Computed values

## In₃AlPSb₃ (space group Amm2), in the In₃AlAsSb₃ lattice
PBEsol results
remark: without LO-TO splitting
maximum zone-center phonon frequency (no LO-TO splitting): 311 1/cm

## ZrAu₂ (space group I4/mmm), in the NbAu₂ lattice
WC results
density of states within about 0.2 eV of the Fermi energy: 0.746 states/eV per atom
mean Fermi velocity ⟨vF⟩: 6.113 10⁵ m/s

## Y₃TiN₄ (space group Cmmm)
PBEsol results
bulk modulus: 194 GPa

## PdRuF₆ (space group R3̄), under biaxial strain of +0.5% in the (0001) plane
r2SCAN results
ε⊥ (normal to the (0001) plane): -0.451 %